First-principles data

- ZnIn$_4$P$_4$S (R3m), (11$\bar{2}$0) slab, 8.2 Å thick film: PBEsol electron affinity 4.02 eV
- LiIO$_3$ (P6$_3$), (10$\bar{1}$0) slab, 4.7 Å thick film: SCAN electron affinity 1.73 eV
- KNa$_2$CrO$_4$ (I$\bar{4}$2m), (100) slab, 11.5 Å thick film: r2SCAN electron affinity 3.79 eV
- scheelite-type ScVO$_4$, (001) slab, 7.9 Å thick film: HISS electron affinity 4.85 eV
- In2NAs (Pmc21), (110) surface, 13.5 Å film: r²SCAN+SOC electron affinity 4.67 eV
- Cs$_2$PbF$_6$ (P$\bar{3}$m1), (11$\bar{2}$0) slab, 12.8 Å thick film: mBEEF electron affinity 4.39 eV
- LiBaGaP$_2$ (C2/m), (100) slab, 21.6 Å thick film: r²SCAN+D3(BJ)-ATM electron affinity 2.58 eV
- Sb$_2$S$_3$ (P$\bar{1}$), free-standing 2D crystal, 2 layers thick: LDA electron affinity 3.71 eV
- Hf$_2$ZrSe$_6$ (C2/m), free-standing 2D crystal, number of layers: 1: rev-vdW-DF2 electron affinity 5.22 eV
- zircon-type CeSiO$_4$, (110) slab, 4.9 Å thick film: HSEsol electron affinity 5.00 eV
- FrAuI$_2$Cl (I4/mmm), (100) slab, 8.1 Å thick film: PBEsol electron affinity 4.65 eV
- AgGaP$_2$Se$_6$ (P$\bar{3}$1c), free-standing 2D crystal, number of layers: 1: HSE06+D3 electron affinity 4.13 eV
- Zr$_3$Se$_4$Te$_2$, $\mathrm{S_{Te}}$ in a sheet, dopant: S, 25%: HISS electron affinity 4.94 eV
- ordered Cd$_{0.5}$Zn$_{0.5}$O (Pna2$_1$), (010) slab, 3.4 Å thick film: r²SCAN+D3(BJ)-ATM electron affinity 4.18 eV
- MgHg$_2$SSe$_2$ (Cmc2$_1$), (010) slab, 7.3 Å thick film: HSE12s electron affinity 4.20 eV
- Ga3BN2P2 (P3m1), (11-20) surface, 8.3 Å film: r2SCAN electron affinity 4.15 eV
- Pb4SnS4Se (Imm2), (010) surface, 11.8 Å film: HSE06 electron affinity 2.95 eV
- RbAu$_2$PSe$_4$ (I222), (010) slab, 8.0 Å thick film: GAM electron affinity 3.30 eV
- H3CdSI3 (P1), sheet, 4 layers: rVV10 (remark: doubtful) electron affinity 3.54 eV
- LaAuO3 (P21/m), (100) surface, 15.3 Å film: PBEsol electron affinity 2.59 eV
- InGa$_4$PAs$_4$ (Imm2), (010) slab, 8.1 Å thick film: PBEsol electron affinity 4.07 eV
- Pb$_5$CdSe$_6$ (C2/m), (010) slab, 12.8 Å thick film: r2SCAN electron affinity 3.46 eV
- Y$_2$Se$_3$ (Fddd), (001) slab, 12.1 Å thick film: PBEsol electron affinity 3.67 eV
- CdAlAsSe (R3m), (11$\bar{2}$0) slab, 6.2 Å thick film: PBEsol+D3 electron affinity 4.21 eV
- Pb$_3$SnSe$_2$Te$_2$ (Cm), (010) slab, 6.6 Å thick film: HSE06 electron affinity 3.81 eV
- CdHgAsBr (Pmma), free-standing 2D crystal, 2 layers thick: r²SCAN+D3(BJ) electron affinity 4.21 eV
- Hf$_2$PtS$_3$Se$_3$, free-standing 2D crystal: TM electron affinity 4.70 eV
- TiSn$_2$S$_2$Se$_4$ (C2/m), free-standing 2D crystal, number of layers: 1: HSE06+D3 electron affinity 5.47 eV
- tetragonal scheelite BiVO4 (I41/a), (101) surface, 9.3 Å film: r²SCAN+D3(BJ)-ATM electron affinity 3.49 eV
- BeZn3S2Se2 (R3m), (11-20) surface, 7.6 Å film: r²SCAN+D3(BJ)-ATM electron affinity 3.17 eV
- Sr$_2$La$_2$O$_5$ (Cmce), (001) slab, 10.2 Å thick film: HSE06 electron affinity 1.07 eV
- KBrF$_6$ (R$\bar{3}$m), (11$\bar{2}$0) slab, 3.8 Å thick film: PBEsol electron affinity 4.46 eV